{"compound": "AlScCO", "space_group": "R3̄m, rhombohedral", "method": "r²SCAN, of the electrons alone, at long wavelengths", "refractive index": 2.798, "birefringence magnitude": 0.295}